{"compound": "BN(CH₃)₂* → N(CH₃)₂* + B* on Mo(321)", "method": "RPBE//rev-vdW-DF2", "remark": "not checked against measurements", "reaction energy for separately adsorbed reactants and products [eV]": -0.02}